First-principles data

| compound | system | theory | remark | areal Bader charge density of the bottom Mo [e/nm²] | electrons lost per unit area by the W2B (Bader analysis, negative if gained) [e/nm²] | Bader charge per area on the upper Mo (positive = electron loss) [e/nm²] |
|---|---|---|---|---|---|---|
| Mo(110)/W2B/Mo(110) heterostructure with bcc Mo and a melt-and-quench W2B layer of about 10 Å | lowest-energy structure of 3 small-cell samples, stack written from bottom to top, close-packed directions parallel | r²SCAN | a learned potential made the glass | 1.5 | -4.0 | 2.6 |